DFT results

hybrid DFT (HSE06) predicts that Pb on S's site in free-standing monolayer 2H-WS2 (remark: not checked against measurements) has a formation energy when neutral (from fcc Pb and α-S) of 3.27 eV. PBEsol ΔSCF on r²SCAN+rVV10 geometries predicts that a C atom (in C4H11NSi; bonded to 2 H and Si, and to Si of the surface) of reacted SiMe3(NMe2) (split into C4H11NSi (on N and Si), H (on N) and CH3 (on Si)) on adsorbate-free β-Si3N4(0001) (coverage 0.67 per nm²) (remark: not checked against measurements; the surface is metastable, as it has a lower form; other products may be lower) has a core-level C 1s binding-energy shift (relative to C bonded to 3 H and Si in gaseous SiMe3(NMe2)) of -0.08 eV. ωB97X-D3(BJ) gives gaseous TiCpBr2 (name: dibromo(cyclopentadienyl)titanium) a zero-point energy of 2.380 eV. ωB97M-V//ωB97X-D3(BJ) predicts that gaseous BMe(NH3) (name: ammine(methyl)boron) (remark: not checked against measurements) has a vertical ionization energy of 6.34 eV and an adiabatic ionization energy of 5.89 eV. ωB97M-V/SMD//B3LYP-D4 predicts that the cleavage of the Si–H bond in the Si(OSiH3)3–H cluster model of native silicon oxide by NH2O⁻ in aqueous solution (3 further explicit waters, etchant at 1 mol/L, associative path) (remark: this method missed its lab check; the change with temperature is unreliable) has a Gibbs energy barrier at 80 °C (largest rise from the reactants or any minimum reached first) of 56.9 kJ/mol and a log10 of the Eyring rate per bond in s⁻¹ (80 °C, 1 mol/L of etchant) of 4.4. HSE06 on r²SCAN geometries predicts that an In atom (neighbours O at 2.12, 2.15, 2.17, 2.21 and 2.38 Å; H at 2.08 Å; nearest metal Ga at 2.92 Å; 2.08 Å from the defect) at an O vacancy holding one H (charge 0; as H on metal; the missing O was bonded to 2 In, 1 Ga and 1 Zn; nearest metals In at 1.9 Å, In at 2.0 Å, In at 2.6 Å, In at 2.8 Å and Ga at 3.4 Å) in amorphous In-Ga-Zn oxide (In:Ga:Zn = 2:3:1) (remark: not checked against measurements; a learned potential made the glass; this method's Ga and In couplings were 30 to 70% too small in two measured radicals; the isotropic part lacks core polarization; this form is never the stable one in HSE06) has an isotropic ¹¹⁵In hyperfine coupling of 37.7 MHz, a principal ¹¹⁵In hyperfine value (smallest in size) of 36.7 MHz, a principal ¹¹⁵In hyperfine value (middle in size) of 36.8 MHz and a principal ¹¹⁵In hyperfine value (largest in size) of 39.6 MHz. r²SCAN+rVV10 gives a shorted capacitor of polar (Pca21) Hf0.5Zr0.5O2 (001) between Ti-ended TiN(111) electrodes (8 cation planes thick, ordered alloy, rock-salt TiN strained to fit the film, abrupt single-domain model, polarization counted from cubic fluorite, with 1/2 O added for each outermost cation at its top interface, polarized away from the top interface) (remark: not checked against measurements; the film became distorted at an interface) an out-of-plane polarization in the film's middle as a share of the bulk's of 94 %. r²SCAN+rVV10 predicts that polar orthorhombic (Pca21) ZrO2 with Sn on 12.5% of the cation sites (stress-free, one quasi-random Zr28Sn4O64 cell) (remark: not checked against measurements) has a mean optical permittivity of 4.99. r²SCAN + T-matrix and Boltzmann transport gives arsenic incorporated on the magnesium sublattice in magnesium oxide (charge +1, no free-carrier scattering, 1e20 defects/cm³) (remark: this method missed its lab check on dopants that give free carriers; the defect's scattering is probably a little low) a mean phonon-defect scattering rate (2 THz) of 0.49 ns⁻¹, a mean phonon-defect scattering rate (3 THz) of 5.2 ns⁻¹, a mean phonon-defect scattering rate (4 THz) of 170 ns⁻¹, a mean phonon-defect scattering rate (6 THz) of 69 ns⁻¹, a mean phonon-defect scattering rate (8 THz) of 82 ns⁻¹ and a mean phonon-defect scattering rate (12 THz) of 130 ns⁻¹. PBEsol ΔSCF on r²SCAN+rVV10 geometries predicts that a C atom (in C4H10AlO; bonded to 3 H and C; 2.8 Å above the adsorbate-free surface's top heavy atom) of reacted AlMe2(OiPr) (split into C4H10AlO (on Mo) and CH3 (on Mo)) on pristine molybdenum (110) substrate (coverage 0.89 per nm²) (remark: its lab check passed, but had no case like this; other products may be lower) has a core-level C 1s binding energy (from the Fermi level, calibrated to one measured line) of 284.73 eV. transition-state theory on PBE0-D3(BJ) gives the gas-phase reaction SbH2(NEt2) → SbH3 + EtN=CHMe (remark: not checked against measurements) a log10 of the high-pressure rate constant in s⁻¹ (200 °C) of -14.6, a log10 of the high-pressure rate constant in s⁻¹ (300 °C) of -9.7 and a log10 of the high-pressure rate constant in s⁻¹ (400 °C) of -6.2. r²SCAN+rVV10 with PBEsol's Born charges and ε∞ predicts that the perovskite phase of AgNbO3 (stress-free, space group P21/c, pseudocubic axes a ≤ b ≤ c, single domain at 0 K and fixed strain) (remark: this method missed its lab check; seems to include a switch that may be irreversible) has a permittivity between fields of ±1 MV/cm (along b) of 294, a polarization induced by 1 MV/cm (along b) of 25.91 μC/cm² and an energy density stored at 1 MV/cm (along b) of 6.26 J/cm³. DFT (r2SCAN) predicts that a Zn atom (bonded to 4 O; 3.76 Å from the defect) at an O vacancy holding one H (charge +1; as H on metal; the missing O was bonded to 3 In and 1 Zn; nearest metals Zn at 1.8 Å, In at 2.1 Å, In at 2.4 Å, In at 2.5 Å and Ga at 3.6 Å) in amorphous InGaZnO4 (remark: such values missed their lab check; a learned potential made the glass) has a quadrupole coupling C_Q of ⁶⁷Zn of 18.2 MHz and a field-gradient asymmetry η of 0.30. LAK on r²SCAN geometries predicts that an In atom (neighbours O at 2.10, 2.11, 2.17, 2.18, 2.23 and 2.64 Å; nearest metal In at 3.24 Å; 3.74 Å from the defect) at an O vacancy holding one H (charge 0; as H on metal; the missing O was bonded to 1 In and 2 Ga; nearest metals Ga at 1.8 Å, Ga at 2.0 Å, In at 2.1 Å, Ga at 3.6 Å and Ga at 3.6 Å) in amorphous In-Ga oxide (In:Ga = 1:5) (remark: not checked against measurements; a learned potential made the glass; it may ionize in a larger cell; the isotropic part lacks core polarization; this form is never the stable one in HSE06) has an isotropic ¹¹⁵In hyperfine coupling of 101 MHz, a principal ¹¹⁵In hyperfine value (smallest in size) of 99.0 MHz, a principal ¹¹⁵In hyperfine value (middle in size) of 99.0 MHz and a principal ¹¹⁵In hyperfine value (largest in size) of 105 MHz. rev-vdW-DF2 predicts that the band of the bend of OH bonded to three Hf (mixed with the bend of OH bonded to two Hf; antisymmetric Hf-O stretch of O bonded to three Hf; the lower in wavenumber of 2 such; one mode per cell) at the reacting site after the step O-H* + HfCl4 → O-HfCl3* + HCl on hydroxyl-covered monoclinic HfO2(001) with 7.6 bridged OH groups per nm² (1.1 nm² cell) (remark: not checked against measurements; the product may have lower forms; less sure, as it couples to atoms that were held) has an infrared intensity (per cell, field normal to the surface) of 0.0 km/mol. DD-RSH-CAM gives hydrogen incorporated on the carbon sublattice in 4H-silicon carbide (space group No. 186) (on the 2a site with 4 Si neighbours at a mean 1.89 Å) an emission width at 300 K (hole capture at charge 0) of 0.45 eV. r²SCAN + a Boltzmann size-effect model gives L12 ZrRh3 (space group No. 221) ((001) top surface, current along [100], single crystal with fully diffuse surfaces) (remark: not checked against measurements; its bulk resistivity comes from a calculation that missed its lab check) a thin-film resistivity at 295 K (5 nm thick) of 17.7 μΩ cm, a thin-film resistivity at 295 K (10 nm thick) of 14.9 μΩ cm and a thin-film resistivity at 295 K (20 nm thick) of 13.3 μΩ cm. optB88-vdW//r²SCAN+rVV10 predicts that the reaction O-H* + RuCpEt(CO)2 → O-Ru(C5H5)(CO)2* + C2H6 (RuCpEt(CO)2 = dicarbonyl(cyclopentadienyl)(ethyl)ruthenium) on a-SiO2 slab with 4.1 surface OH per nm² (1.45 nm² cell) (remark: r2SCAN+rVV10 missed its lab check on barriers; an approximate top, which may be no true saddle; one patch of a glass that a learned potential made; the slab has a lower form) has an activation barrier (from the adsorbed state) of 1.16 eV and a transition-state energy (relative to the separated reactants) of -0.15 eV. rev-vdW-DF2 on r²SCAN+rVV10 geometries predicts that the reaction Si-C + H2 → Si-H + H-C of one molecule with one Si-C bond in a-SiOCN (11 at.% H, Si40O40N18C10H14 supercell) (at one 1.99 Å bond picked for a low transition state, with the attacked Si bonded to 2 O, 1 N and 1 C, and the leaving C to 4 Si at angles of 101°, 109° and 119° to the bond) (remark: barely checked against measurements; the glass is a bond-switching model; other bonds change too; probably about 0.2 eV too low, to judge by coupled cluster on molecules) has a transition-state energy (relative to the free gas and the empty glass) of 2.11 eV and an activation barrier (from the molecule's lowest state beside the bond) of 2.25 eV. PBE0-D3(BJ) on r²SCAN+rVV10 geometries predicts that one HCl molecule in methylated silica glass (SiCOH) with equal numbers of methyl groups and Si atoms (simulation cell Si22C22O33H66) (at one cell's lowest site, centred 1.41 Å from the nearest atom of the undisturbed glass, closest contact H to O 1.78 Å) (remark: not checked against measurements; the glass is a bond-switching model) has a solution energy (from the free gas, negative if bound) of -0.43 eV. r²SCAN+rVV10 gives antipolar Pbca-HfO2 with 6.25% of the host cations replaced by cerium (clamped to the polar phase's (111) plane at +3% biaxial strain, in its own lowest orientation, one quasi-random Hf30Ce2O64 cell) a volume per cation site of 34.60 Å³ and a mean in-plane stress (positive if tensile) of 11.1 GPa. HSE06 (relaxed in HSE06) gives the N_O defect in a-In-Ga-O (In/Ga = 1/1) (at an O site originally bonded to Ga at 2.02 Å, In at 2.09 Å, In at 2.17 Å, In at 2.33 Å) (remark: a learned potential made the glass; not checked against measurements, and a related check on crystals missed; one site in one model) a transition level below conduction band (+1/0) of 1.23 eV, a transition level below conduction band (0/-1) of 1.77 eV, a transition level above valence band (+1/-1) of 1.40 eV, a transition level above valence band (+1/0) of 1.67 eV and a transition level above valence band (0/-1) of 1.13 eV. scalar-relativistic CCSD(T) gives the isolated neutral Ga–Ta diatomic system (lowest electronic state found, relative to the separate atoms) (remark: not checked against measurements; lacks spin-orbit coupling, which matters here) an interaction energy (1.6 Å apart) of 11.57 eV, an interaction energy (2 Å apart) of 0.513 eV, an interaction energy (2.2 Å apart) of -0.879 eV and an interaction energy (2.4 Å apart) of -1.660 eV. PBE0-D3(BJ)/SMD//B3LYP-D4 gives the aqueous oxidation of the Si-P bond of SiH2(OH)-PH2 (a cluster model of phosphorus-doped silicon) by HO2⁻ (3 further explicit waters, etchant at 1 mol/L, multistep oxidation) (remark: this method missed its lab check) a Gibbs energy of the reactant complex relative to the separated reactants (25 °C) of -18.6 kJ/mol, a Gibbs energy of the first transition state relative to the separated reactants (Si-O forms, 25 °C) of 23.2 kJ/mol, a Gibbs energy of the intermediate relative to the separated reactants (adduct, 25 °C) of -2.2 kJ/mol, a Gibbs energy of the second transition state relative to the separated reactants (P-O forms, Si-P breaks, O-O breaks and H transfer, 25 °C) of 20.4 kJ/mol and a Gibbs energy of the product complex relative to the separated reactants (25 °C) of -402.2 kJ/mol. RPBE on r²SCAN+rVV10 geometries predicts that single Ir atom on freestanding pristine monolayer 1H-WS2 (remark: not checked against measurements) has a barrier to pass through the sheet from where it lands of 4.22 eV. ωB97M-V//ωB97X-D3(BJ) predicts that the gas-phase complex formed between NbF5 and CH3CH(CH3)OH before protolysis releases HF and leaves Nb(CH3CH(CH3)O)F4 (singlet) (remark: not checked against measurements) has an enthalpy at 298 K relative to the separated reactants of -102.3 kJ/mol. B2GP-PLYP-D3(BJ)//ωB97X-D3(BJ) predicts that the gas-phase ion-pair formation e⁻ + GaCl(OiPr) → GaCl⁻ + OiPr⁺ (rearranged) + e⁻ (remark: not checked against measurements) has a thermochemical threshold energy at 0 K of 7.07 eV. DFT (r2SCAN) gives a free-standing 0.39 nm thick (001) film of MoSi2 (space group I4/mmm) (3 atomic layers, both faces Si-terminated and cut 1.29 Å above the next Mo layer, 300 K, current along [010]) (remark: not checked against measurements; the relaxation wasn't fully converged; magnetic here, unlike the bulk, perhaps spuriously; functionals differ widely on its moments) a ballistic conductance per width (Fermi level shifted by -0.2 eV) of 7.00 G₀/nm, a ballistic conductance per width (Fermi level shifted by -0.1 eV) of 5.92 G₀/nm, a ballistic conductance per width (Fermi level shifted by +0.1 eV) of 5.00 G₀/nm and a ballistic conductance per width (Fermi level shifted by +0.2 eV) of 5.18 G₀/nm. RPBE on rescaled r²SCAN geometries gives a pair of boron and nitrogen interstitials in cubic copper (space group No. 225) (108-site supercell) (remark: not checked against measurements; the lone B has another site of nearly the same energy) a binding energy (of the most stable configuration found, positive if they attract) of 0.547 eV. transition-state theory with Eckart tunneling on PW6B95-D3(BJ)//ωB97X-D3(BJ) gives the gas-phase abstraction TiF4 + H → TiF3 + HF (remark: not checked against measurements) a log10 of the rate constant in cm³ molecule⁻¹ s⁻¹ (100 °C, high-pressure limit) of -20.5, a log10 of the rate constant in cm³ molecule⁻¹ s⁻¹ (200 °C, high-pressure limit) of -18.3, a log10 of the rate constant in cm³ molecule⁻¹ s⁻¹ (300 °C, high-pressure limit) of -16.8 and a log10 of the rate constant in cm³ molecule⁻¹ s⁻¹ (400 °C, high-pressure limit) of -15.7. hybrid DFT (HSE06) gives N-decorated O vacancy near the interface of amorphous Al2O3 on amorphous In3GaZn2O8 (0.6 Å into the amorphous In3GaZn2O8 from interface 2) (remark: one site in one model) a net spin moment (charge state +1) of 0.00 μB, a length of the N atom's shortest bond, to O (charge state +1) of 1.54 Å and an intrinsic atomic orbital (IAO) charge of the N atom (charge state +1) of -0.59 e. r²SCAN-D4//ωB97X-D3(BJ) gives the gas-phase ion-pair formation e⁻ + ZrCp(OH)2 → ZrCp(OH)⁺ + OH⁻ + e⁻ (remark: not checked against measurements) a thermochemical threshold energy at 0 K of 9.62 eV.